DFT results

* CsC2O2 [C2/m]: r2SCAN+rVV10 density ρ 3.54 g cm⁻³, energy relative to competing phases 233 meV per atom, atomization energy per atom 5.52 eV/atom
* N1 Pt1 Sr1 [P4/mmm, tetragonal]: GGA-PBE density ρ 8.47 g cm⁻³, energy relative to competing phases -10 meV per atom, atomization energy per atom 4.82 eV/atom, DOS at the Fermi level 0.34 per eV per atom
* C2 Cs1 Pd1 Rb1 [Pmn2_1, orthorhombic]: r2SCAN+rVV10 density ρ 4.25 g cm⁻³
* As2 Cu3 K2 Na1 [R3m, rhombohedral]: r²SCAN density ρ 4.05 g cm⁻³, energy relative to competing phases 15 meV per atom, atomization energy per atom 2.91 eV/atom
* Cs3AgAuI5 [Cc]: r2SCAN+rVV10 density ρ 5.29 g cm⁻³, atomization energy per atom 2.77 eV/atom
* F1 O2 Ta1 [P4/mmm, tetragonal]: r²SCAN density ρ 6.37 g cm⁻³, atomization energy per atom 6.75 eV/atom
* Li2 Os1 P2 [P4/mbm, tetragonal]: r²SCAN density ρ 6.30 g cm⁻³, energy relative to competing phases 38 meV per atom, atomization energy per atom 4.23 eV/atom, DOS at the Fermi level 0.22 per eV per atom
* As1 Cl1 Te1 [P2_1/c, monoclinic]: r2SCAN+D4 density ρ 4.80 g cm⁻³